DFT results

1. alpha-aluminium oxide, vacant O site adjacent to Ge incorporated on the Al sublattice, charge 0, spin 1/2, about C1 symmetry, nucleus: Al with 5 O at 1.85 to 1.97 Å, 2.91 Å from the atom with the most spin: HSE06 (remark: the isotropic part lacks core polarization) isotropic hyperfine parameter a for ²⁷Al 317 MHz, ²⁷Al dipolar hyperfine coupling b (A_∥ = a_iso + 2b) 16.7 MHz